Calculated properties

| compound | symmetry | case | lab value | functional | remark | result |
|---|---|---|---|---|---|---|
| Sn$_{5}$CdO$_{6}$ | Pmm2 | - | - | LDA | doubtful | density of states within about 0.4 eV of the Fermi level 0.131 states/eV per atom |
| NiMn$_{2}$Se$_{4}$ | Fd$\bar{3}$m | +1.5% uniaxial strain along [001] | - | LDA | doubtful | density of states within about 0.4 eV of the Fermi level 0.624 states/eV per atom; spin polarisation near the Fermi level 13.30 %; largest spin moment on one atom 3.312 μB |
| WMo6C7 | P-6m2 | at 4 GPa | - | PBEsol | - | density of states within about 0.4 eV of the Fermi level 0.213 states/eV per atom |
| Au$_{2}$AgSn$_{3}$ | P$\bar{3}$m1 | on the lattice of Au2CuSn3 | - | PBEsol | - | density of states within about 0.4 eV of the Fermi level 0.320 states/eV per atom |
| K$_{3}$NaCrCl$_{6}$ | R$\bar{3}$m | - | - | SCAN | - | density of states within about 0.4 eV of the Fermi level 0.241 states/eV per atom; spin polarisation near the Fermi level 100 %; largest spin moment on one atom 3.766 μB |
| magnetite (Fe$_{3}$O$_{4}$) | - | - | ordered moment 3.82 μB (for Fe, A site, polarized neutron diffraction) | r2SCAN | - | density of states within about 0.4 eV of the Fermi level 0.431 states/eV per atom; spin polarisation near the Fermi level -78.70 %; largest spin moment on one atom 3.792 μB |
| MoAl$_{5}$ | P6$_{3}$22 | +2% uniaxial strain along [0001], other dimensions held | - | r2SCAN | - | density of states within about 0.4 eV of the Fermi level 0.189 states/eV per atom; energy relative to the unstrained cell 5.450 meV/atom; uniaxial stress, positive in tension 5.610 GPa |
| TaW$_{2}$MoS$_{8}$ | Pmm2 | - | - | r2SCAN | - | density of states within about 0.4 eV of the Fermi level 0.213 states/eV per atom |